DFT-PBEsol predicts that monoclinic P21/c ZrO2 with 6.25% Sn substitution on the cation sublattice and 3.12% uncompensated vacancies on the O sublattice (0 GPa, Zr30Sn2O62 quasirandom supercell, single configuration) (remark: not checked against measurements) has a minimum pseudocubic lattice parameter of 5.099 Å, a bpc (apc ≤ bpc ≤ cpc) of 5.226 Å and a pseudocubic long-axis length of 5.291 Å.
DFT-HSE06 gives Ti-doped monoclinic HfO2 (P21/c) with 12.5% of cation sites substituted (0 GPa, Hf28Ti4O64 quasirandom supercell, single configuration) (remark: not checked against measurements) a minimum pseudocubic lattice parameter of 5.087 Å, a bpc (apc ≤ bpc ≤ cpc) of 5.139 Å and a pseudocubic long-axis length of 5.279 Å.
DFT (LDA) predicts that Ni-doped monoclinic ZrO2 (P21/c) with Ni on 9.38% of cation sites and charge-compensating vacancies on 4.69% of O sites (0 GPa, Zr29Ni3O61 quasirandom supercell, single configuration) (remark: not checked against measurements) has a minimum pseudocubic lattice parameter of 5.088 Å, a bpc (apc ≤ bpc ≤ cpc) of 5.127 Å and a pseudocubic long-axis length of 5.248 Å.
DFT-r2SCAN gives undoped tetragonal HfO2 (P42/nmc) with charge-uncompensated vacancies on 3.12% of O sites (Hf32O62 supercell in its lowest-energy orientation, clamped to the 0% biaxially strained (001) plane of the polar phase) (remark: not checked against measurements; the tetragonal cell has distorted in this method) a minimum pseudocubic lattice parameter of 5.028 Å, a bpc (apc ≤ bpc ≤ cpc) of 5.084 Å and a pseudocubic long-axis length of 5.245 Å.
DFT-r2SCAN predicts that Pca2₁ Hf0.5Zr0.5O2 with 3.12% Ca on cation sites, compensated by vacancies on 1.56% of O sites (lattice-matched to the polar phase's (111) plane under +1% biaxial strain, own minimum-energy orientation, cation disorder from a single Zr16Hf15CaO63 SQS) (remark: not checked against measurements) has a minimum pseudocubic lattice parameter of 5.079 Å, a bpc (apc ≤ bpc ≤ cpc) of 5.113 Å and a pseudocubic long-axis length of 5.290 Å.
DFT-PBEsol gives the tetragonal polymorph of HfO2 (P42/nmc) with cerium replacing 6.25% of the host cations (lattice-matched to the polar phase's (111) plane under -3% biaxial strain, own minimum-energy orientation, cation disorder from a single Hf30Ce2O64 SQS) (remark: not checked against measurements; the tetragonal cell is distorted, and is tetragonal only on average) a minimum pseudocubic lattice parameter of 5.130 Å, a bpc (apc ≤ bpc ≤ cpc) of 5.137 Å and a pseudocubic long-axis length of 5.265 Å.
DFT (LDA) gives Al-doped m-HfO2 (space group P21/c), 6.25 cat.% Al, with 1.56% compensating and 3.12% uncompensated vacancies on the O sites (0 GPa, Hf30Al2O61 quasirandom supercell, single configuration) (remark: not checked against measurements) a minimum pseudocubic lattice parameter of 5.043 Å, a bpc (apc ≤ bpc ≤ cpc) of 5.100 Å and a pseudocubic long-axis length of 5.196 Å.
DFT-r2SCAN gives non-polar orthorhombic (Pbcn) HfO2 with Al on 6.25% of the cation sites, Ti on 3.12% of the cation sites and compensating vacancies on 1.56% of the O sites (stress-free, one quasi-random Hf29Al2TiO63 cell) (remark: not checked against measurements) a minimum pseudocubic lattice parameter of 4.879 Å, a bpc (apc ≤ bpc ≤ cpc) of 5.181 Å and a pseudocubic long-axis length of 5.688 Å.
DFT (LDA) gives Ge:ZrO2 in the antipolar Pbca phase, 18.8 cation% Ge (0 GPa, Zr26Ge6O64 quasirandom supercell, single configuration) (remark: not checked against measurements) a minimum pseudocubic lattice parameter of 4.967 Å, a bpc (apc ≤ bpc ≤ cpc) of 5.031 Å and a pseudocubic long-axis length of 5.127 Å.
DFT-r2SCAN gives monoclinic (P21/c) Hf0.5Zr0.5O2 with Ga on 12.5% of the cation sites and compensating vacancies on 3.12% of the O sites (clamped to the polar phase's (111) plane at +2% biaxial strain, in its own lowest orientation, one quasi-random Hf14Zr14Ga4O62 cell) (remark: not checked against measurements) a minimum pseudocubic lattice parameter of 4.931 Å, a bpc (apc ≤ bpc ≤ cpc) of 5.153 Å and a pseudocubic long-axis length of 5.322 Å.
DFT-PBEsol predicts that Al-doped monoclinic HfO2 (P21/c) with Al on 6.25% of cation sites and charge-compensating vacancies on 1.56% of O sites (lattice-matched to the polar phase's (001) plane under -1% biaxial strain, own minimum-energy orientation, cation disorder from a single Hf30Al2O63 SQS) (remark: not checked against measurements) has a minimum pseudocubic lattice parameter of 4.948 Å, a bpc (apc ≤ bpc ≤ cpc) of 5.167 Å and a pseudocubic long-axis length of 5.288 Å.
DFT-r2SCAN predicts that tetragonal (P42/nmc) ZrO2 with Gd on 6.25% of the cation sites, Ge on 3.12% of the cation sites and compensating vacancies on 1.56% of the O sites (stress-free, one quasi-random Zr29Gd2GeO63 cell) (remark: not checked against measurements) has a minimum pseudocubic lattice parameter of 5.116 Å, a bpc (apc ≤ bpc ≤ cpc) of 5.116 Å and a pseudocubic long-axis length of 5.200 Å.
r²SCAN+rVV10 gives antipolar orthorhombic (Pbca) ZrO2 with Ba on 3.12% of the cation sites and compensating vacancies on 1.56% of the O sites (clamped to the polar phase's (001) plane at 0% biaxial strain, in its own lowest orientation, one quasi-random Zr31BaO63 cell) (remark: not checked against measurements) a minimum pseudocubic lattice parameter of 5.062 Å, a bpc (apc ≤ bpc ≤ cpc) of 5.103 Å and a pseudocubic long-axis length of 5.291 Å.
r²SCAN+rVV10 gives Pca2₁ HfO2 with 3.12% Ba on cation sites, compensated by vacancies on 1.56% of O sites (lattice-matched to the polar phase's (001) plane under +1% biaxial strain, own minimum-energy orientation, cation disorder from a single Hf31BaO63 SQS) (remark: not checked against measurements) a minimum pseudocubic lattice parameter of 5.001 Å, a bpc (apc ≤ bpc ≤ cpc) of 5.069 Å and a pseudocubic long-axis length of 5.305 Å.
DFT (LDA) gives Gd-doped, O-deficient tetragonal HfO2 (P42/nmc) with Gd on 6.25% of cation sites and compensating vacancies on 1.56% of O sites (lattice-matched to the polar phase's (111) plane under -1% biaxial strain, own minimum-energy orientation, cation disorder from a single Hf30Gd2O63 SQS) (remark: not checked against measurements; the tetragonal cell is distorted, and is tetragonal only on average) a minimum pseudocubic lattice parameter of 5.037 Å, a bpc (apc ≤ bpc ≤ cpc) of 5.059 Å and a pseudocubic long-axis length of 5.096 Å.
DFT (LDA) predicts that ZrO2 in the monoclinic P21/c phase (coherent with the (101) plane of the polar phase at -2% biaxial strain, in its own most stable orientation) (remark: not checked against measurements; the monoclinic phase is strongly distorted) has a minimum pseudocubic lattice parameter of 4.916 Å, a bpc (apc ≤ bpc ≤ cpc) of 5.167 Å and a pseudocubic long-axis length of 5.408 Å.
DFT-r2SCAN predicts that HfO2 in the monoclinic P21/c phase with cation-site fractions of 12.5% Al and 6.25% Ge and a compensating O-site vacancy fraction of 3.12% (0 GPa, Hf26Al4Ge2O62 quasirandom supercell, single configuration) (remark: not checked against measurements) has a minimum pseudocubic lattice parameter of 5.080 Å, a bpc (apc ≤ bpc ≤ cpc) of 5.091 Å and a pseudocubic long-axis length of 5.279 Å.
DFT (LDA) gives monoclinic (P21/c) Hf0.5Zr0.5O2 with Ti on 6.25% of the cation sites (clamped to the polar phase's (001) plane at -1% biaxial strain, in its own lowest orientation, one quasi-random Hf15Zr15Ti2O64 cell) (remark: not checked against measurements) a minimum pseudocubic lattice parameter of 4.926 Å, a bpc (apc ≤ bpc ≤ cpc) of 5.134 Å and a pseudocubic long-axis length of 5.244 Å.
DFT (LDA) gives monoclinic (P21/c) Hf0.5Zr0.5O2 with Si on 3.12% of the cation sites and uncompensated vacancies on 3.12% of the O sites (stress-free, one quasi-random Zr16Hf15SiO62 cell) (remark: not checked against measurements) a minimum pseudocubic lattice parameter of 5.068 Å, a bpc (apc ≤ bpc ≤ cpc) of 5.160 Å and a pseudocubic long-axis length of 5.213 Å.
DFT (LDA) gives Sc-doped, O-deficient tetragonal HfO2 (P42/nmc) with Sc on 12.5% of cation sites and compensating vacancies on 3.12% of O sites (lattice-matched to the polar phase's (001) plane under +2% biaxial strain, own minimum-energy orientation, cation disorder from a single Hf28Sc4O62 SQS) (remark: not checked against measurements; the tetragonal cell is distorted, and is tetragonal only on average) a minimum pseudocubic lattice parameter of 4.980 Å, a bpc (apc ≤ bpc ≤ cpc) of 5.086 Å and a pseudocubic long-axis length of 5.257 Å.
DFT-PBEsol gives antipolar orthorhombic (Pbca) HfO2 with La on 12.5% of the cation sites and Mo on 6.25% of the cation sites (stress-free, one quasi-random Hf26La4Mo2O64 cell) (remark: not checked against measurements) a minimum pseudocubic lattice parameter of 5.078 Å, a bpc (apc ≤ bpc ≤ cpc) of 5.120 Å and a pseudocubic long-axis length of 5.280 Å.
r²SCAN+rVV10 gives Lu-doped monoclinic Hf0.5Zr0.5O2 (P21/c) with Lu on 6.25% of cation sites and charge-compensating vacancies on 1.56% of O sites (lattice-matched to the polar phase's (001) plane under +2% biaxial strain, own minimum-energy orientation, cation disorder from a single Hf15Zr15Lu2O63 SQS) (remark: not checked against measurements) a minimum pseudocubic lattice parameter of 5.147 Å, a bpc (apc ≤ bpc ≤ cpc) of 5.152 Å and a pseudocubic long-axis length of 5.360 Å.
DFT (LDA) gives tetragonal (P42/nmc) HfO2 with Sc on 6.25% of the cation sites, compensating vacancies on 1.56% of the O sites and uncompensated vacancies on 1.56% of the O sites (stress-free, one quasi-random Hf30Sc2O62 cell) (remark: not checked against measurements; the tetragonal cell is distorted, and is tetragonal only on average) a minimum pseudocubic lattice parameter of 5.003 Å, a bpc (apc ≤ bpc ≤ cpc) of 5.033 Å and a pseudocubic long-axis length of 5.084 Å.
r²SCAN+rVV10 gives (La, W)-codoped t-HfO2 (P42/nmc) with dopants on 6.25% and 3.12% of cation sites, respectively (0 GPa, Hf29La2WO64 quasirandom supercell, single configuration) (remark: not checked against measurements; the tetragonal cell is distorted, and is tetragonal only on average) a minimum pseudocubic lattice parameter of 5.088 Å, a bpc (apc ≤ bpc ≤ cpc) of 5.105 Å and a pseudocubic long-axis length of 5.215 Å.
r²SCAN+rVV10 gives tetragonal (P42/nmc) Hf0.25Zr0.75O2 with Sc on 6.25% of the cation sites and compensating vacancies on 1.56% of the O sites (stress-free, one quasi-random Zr23Hf7Sc2O63 cell) (remark: not checked against measurements) a minimum pseudocubic lattice parameter of 5.071 Å, a bpc (apc ≤ bpc ≤ cpc) of 5.071 Å and a pseudocubic long-axis length of 5.168 Å.
DFT-PBEsol gives Ga,Ta:Hf0.5Zr0.5O2, orthorhombic Pbcn, 3.12% Ga + 3.12% Ta on cation sites (0 GPa, Hf15Zr15GaTaO64 quasirandom supercell, single configuration) (remark: not checked against measurements) a minimum pseudocubic lattice parameter of 4.930 Å, a bpc (apc ≤ bpc ≤ cpc) of 5.182 Å and a pseudocubic long-axis length of 5.679 Å.
DFT-PBEsol gives tetragonal (P42/nmc) HfO2 with La on 6.25% of the cation sites and Ta on 6.25% of the cation sites (clamped to the polar phase's (001) plane at 0% biaxial strain, in its own lowest orientation, one quasi-random Hf28La2Ta2O64 cell) (remark: not checked against measurements; the tetragonal cell is distorted, and is tetragonal only on average) a minimum pseudocubic lattice parameter of 5.057 Å, a bpc (apc ≤ bpc ≤ cpc) of 5.106 Å and a pseudocubic long-axis length of 5.251 Å.
DFT (LDA) gives La-Ta co-doped m-ZrO2 (P21/c), 6.25 cat% La and 6.25 cat% Ta (0 GPa, Zr28La2Ta2O64 quasirandom supercell, single configuration) (remark: not checked against measurements) a minimum pseudocubic lattice parameter of 5.113 Å, a bpc (apc ≤ bpc ≤ cpc) of 5.212 Å and a pseudocubic long-axis length of 5.248 Å.
DFT (LDA) predicts that Co-doped, O-deficient tetragonal HfO2 (P42/nmc) with Co on 3.12% of cation sites and compensating vacancies on 1.56% of O sites (0 GPa, Hf31CoO63 quasirandom supercell, single configuration) (remark: not checked against measurements) has a minimum pseudocubic lattice parameter of 5.004 Å, a bpc (apc ≤ bpc ≤ cpc) of 5.004 Å and a pseudocubic long-axis length of 5.091 Å.
r²SCAN+rVV10 predicts that Hf0.5Zr0.5O2 in the monoclinic P21/c phase (lattice-matched to the polar phase's (001) plane under -2% biaxial strain, own minimum-energy orientation, cation disorder from a single Hf16Zr16O64 SQS) (remark: not checked against measurements) has a minimum pseudocubic lattice parameter of 4.939 Å, a bpc (apc ≤ bpc ≤ cpc) of 5.145 Å and a pseudocubic long-axis length of 5.346 Å.
DFT-r2SCAN gives the non-polar orthorhombic Pbcn polymorph of HfO2 with 3.12 cat.% Sn and uncompensated vacancies on 1.56% of O sites (0 GPa, Hf31SnO63 quasirandom supercell, single configuration) (remark: not checked against measurements) a minimum pseudocubic lattice parameter of 4.905 Å, a bpc (apc ≤ bpc ≤ cpc) of 5.221 Å and a pseudocubic long-axis length of 5.734 Å.
DFT-r2SCAN predicts that tetragonal (P42/nmc) ZrO2 with La on 6.25% of the cation sites and compensating vacancies on 1.56% of the O sites (clamped to the polar phase's (111) plane at 0% biaxial strain, in its own lowest orientation, one quasi-random Zr30La2O63 cell) (remark: not checked against measurements) has a minimum pseudocubic lattice parameter of 5.137 Å, a bpc (apc ≤ bpc ≤ cpc) of 5.142 Å and a pseudocubic long-axis length of 5.264 Å.